Calculations on Ag₆CsRbS₃Te (Cm, No. 8) with MACE-MPA-0 (machine-learned potential) yield a compression modulus of 13 GPa.
With PBEsol, we obtain for BaPPd (P6₃/mmc, No. 194) a compression modulus of 76 GPa.